First-principles data

With r²SCAN, we obtain for Cl impurity at the hcp-Ru Σ13(31-40)[0001] STGB (substituting for Ru 1.8 Å from the boundary plane, one solute atom per 0.83 nm²) (remark: this method missed its lab check; the solute relaxes over 1 Å off that site) an energy change on moving the solute from a substitutional site in bulk Ru to the segregation site of -1.49 eV.